DFT results

Task: estimate the HSE06 on r2SCAN geometries result for an In atom (bonded to 6 O; 3.36 Å from the defect) at interstitial H (charge -1; as H on metal; nearest metals In at 1.8 Å, In at 2.1 Å, Zn at 2.3 Å, In at 3.2 Å and In at 3.3 Å) in amorphous phase of In-Ga-Zn-O with 5:1:3 cation stoichiometry (remark: such values missed their lab check, which had only other elements; a learned potential made the glass; usually not the lowest form at this charge; includes a lasting rearrangement of the glass).
Answer: ¹¹⁵In NQCC (C_Q) 293 MHz

Task: estimate the HSE06 on r2SCAN geometries result for an In atom (neighbours O at 2.02, 2.07, 2.12, 2.13 and 2.64 Å; nearest metal Zn at 3.03 Å; 2.85 Å from the defect) at interstitial H (charge +1; as a hydroxyl; nearest metals Ga at 2.3 Å, Ga at 2.3 Å, Zn at 2.5 Å, In at 2.9 Å and In at 3.0 Å) in amorphous InGaZnO4 of low density (5.53 g/cm³) (remark: such values missed their lab check, which had only other elements; a learned potential made the glass; includes a lasting rearrangement of the glass).
Answer: ¹¹⁵In NQCC (C_Q) -323 MHz and EFG asymmetry parameter η 0.22

Task: estimate the LAK on r2SCAN geometries result for an In atom (bonded to 6 O; 2.67 Å from the defect) at interstitial H (charge +1; as a hydroxyl; nearest metals In at 2.6 Å, In at 2.7 Å, In at 2.9 Å, In at 3.0 Å and In at 3.2 Å) in indium zinc oxide (amorphous, 5 In per 1 Zn) (remark: such values missed their lab check, which had only other elements; a learned potential made the glass; the sign means little, as η is near 1).
Answer: ¹¹⁵In NQCC (C_Q) -219 MHz

Task: estimate the HSE06 on r2SCAN geometries result for an In atom (bonded to 5 O; 4.00 Å from the defect) at an O vacancy (charge 0; the missing O was bonded to 3 Ga; nearest metals Ga at 1.4 Å, Ga at 1.6 Å, Ga at 2.1 Å, Ga at 2.8 Å and Ga at 3.4 Å) in amorphous In-Ga-Zn oxide (In:Ga:Zn = 1:4:1) (remark: such values missed their lab check, which had only other elements; a learned potential made the glass).
Answer: ¹¹⁵In NQCC (C_Q) -294 MHz